crystal	space group	functional	result
Ba3TiNb4O15	P4bm, No. 100	r²SCAN	shortest Ti–O bond length 1.73 angstrom; shortest Nb–O bond length 1.87 angstrom; shortest Ba–O bond length 2.75 angstrom
Mn2CoPd9	P4/mmm	r²SCAN	shortest Co–Pd bond length 2.72 angstrom; minimum Pd–Pd interatomic distance 2.72 angstrom; shortest Mn–Pd bond length 2.74 angstrom
TiOF2	P4/mmm, No. 123	r²SCAN	shortest Ti–O bond length 1.83 angstrom; shortest Ti–F bond length 1.95 angstrom
Ag2NiRhO4	P2/m	r2SCAN+U	shortest Rh–O bond length 1.99 angstrom; shortest Ni–O bond length 2.02 angstrom; shortest Ag–O bond length 2.07 angstrom